Formula	Symmetry	System	Theory	Result
KMnO₂	Pmmn	-	harmonic phonons (r2SCAN+U+rVV10, with PBEsol+U's Born charges)	lowest optical phonon frequency at Γ from r2SCAN+U (negative if imaginary) -112 1/cm; r2SCAN+U wavenumber of the highest optical mode at Γ excluding the non-analytical term 629 1/cm; r2SCAN+U frequency of the lowest cell-doubling zone-boundary phonon (imaginary modes listed as negative) -111 1/cm; largest imaginary phonon frequency (r2SCAN+U, reported as negative, 0 if none) -112 1/cm; phonon ω$_{max}$ (r2SCAN+U) 684 1/cm
Mn$_{2}$Ge$_{3}$O$_{8}$	R$\bar{3}$m	-	harmonic phonons (r2SCAN+U+rVV10, with PBEsol+U's Born charges)	lowest optical phonon frequency at Γ from r2SCAN+U (negative if imaginary) 148 1/cm; r2SCAN+U wavenumber of the highest optical mode at Γ excluding the non-analytical term 715 1/cm; r2SCAN+U frequency of the lowest cell-doubling zone-boundary phonon (imaginary modes listed as negative) 61 1/cm; largest imaginary phonon frequency (r2SCAN+U, reported as negative, 0 if none) 0 1/cm; phonon ω$_{max}$ (r2SCAN+U) 755 1/cm; average phonon frequency (r2SCAN+U) 401 1/cm
Mn$_{3}$ScAl$_{4}$O$_{12}$	Im$\bar{3}$	element: Sc	harmonic phonons (r2SCAN+U, with PBEsol+U's Born charges)	lowest optical phonon frequency at Γ from r2SCAN+U (negative if imaginary) -130 1/cm; r2SCAN+U wavenumber of the highest optical mode at Γ excluding the non-analytical term 717 1/cm; r2SCAN+U frequency of the lowest cell-doubling zone-boundary phonon (imaginary modes listed as negative) -112 1/cm; largest imaginary phonon frequency (r2SCAN+U, reported as negative, 0 if none) -130 1/cm; phonon ω$_{max}$ (r2SCAN+U) 771 1/cm
Ra$_{2}$VWO$_{6}$	Fm$\bar{3}$m	element: V	harmonic phonons (r2SCAN+U, with PBE+U's Born charges)	lowest optical phonon frequency at Γ from r2SCAN+U (negative if imaginary) 102 1/cm; r2SCAN+U wavenumber of the highest optical mode at Γ excluding the non-analytical term 718 1/cm; r2SCAN+U frequency of the lowest cell-doubling zone-boundary phonon (imaginary modes listed as negative) 70 1/cm; largest imaginary phonon frequency (r2SCAN+U, reported as negative, 0 if none) 0 1/cm; phonon ω$_{max}$ (r2SCAN+U) 721 1/cm; average phonon frequency (r2SCAN+U) 310 1/cm
NiCoPt2O6	Cmmm	-	harmonic phonons (r2SCAN+U, with PBEsol+U's Born charges)	lowest optical phonon frequency at Γ from r2SCAN+U (negative if imaginary) 94 1/cm; r2SCAN+U wavenumber of the highest optical mode at Γ excluding the non-analytical term 740 1/cm; r2SCAN+U frequency of the lowest cell-doubling zone-boundary phonon (imaginary modes listed as negative) 57 1/cm; largest imaginary phonon frequency (r2SCAN+U, reported as negative, 0 if none) 0 1/cm; phonon ω$_{max}$ (r2SCAN+U) 755 1/cm; average phonon frequency (r2SCAN+U) 409 1/cm
CrBO3	R-3c	-	harmonic phonons (r2SCAN+U, with PBE+U's Born charges)	lowest optical phonon frequency at Γ from r2SCAN+U (negative if imaginary) 274 1/cm; r2SCAN+U wavenumber of the highest optical mode at Γ excluding the non-analytical term 1263 1/cm; r2SCAN+U frequency of the lowest cell-doubling zone-boundary phonon (imaginary modes listed as negative) 179 1/cm; largest imaginary phonon frequency (r2SCAN+U, reported as negative, 0 if none) 0 1/cm; phonon ω$_{max}$ (r2SCAN+U) 1363 1/cm; average phonon frequency (r2SCAN+U) 578 1/cm
CoB$_{2}$O$_{3}$F$_{2}$	Cmc2$_{1}$	-	harmonic phonons (r2SCAN+U+rVV10, with PBEsol+U's Born charges)	lowest optical phonon frequency at Γ from r2SCAN+U (negative if imaginary) 76 1/cm; r2SCAN+U wavenumber of the highest optical mode at Γ excluding the non-analytical term 1131 1/cm; r2SCAN+U frequency of the lowest cell-doubling zone-boundary phonon (imaginary modes listed as negative) 46 1/cm; largest imaginary phonon frequency (r2SCAN+U, reported as negative, 0 if none) 0 1/cm; phonon ω$_{max}$ (r2SCAN+U) 1203 1/cm; average phonon frequency (r2SCAN+U) 563 1/cm
Ho$_{2}$CoPa$_{4}$O$_{14}$	C2/m	-	harmonic phonons (r2SCAN+U, with PBEsol+U's Born charges)	lowest optical phonon frequency at Γ from r2SCAN+U (negative if imaginary) 26 1/cm; r2SCAN+U wavenumber of the highest optical mode at Γ excluding the non-analytical term 665 1/cm; r2SCAN+U frequency of the lowest cell-doubling zone-boundary phonon (imaginary modes listed as negative) -78 1/cm; largest imaginary phonon frequency (r2SCAN+U, reported as negative, 0 if none) -78 1/cm; phonon ω$_{max}$ (r2SCAN+U) 672 1/cm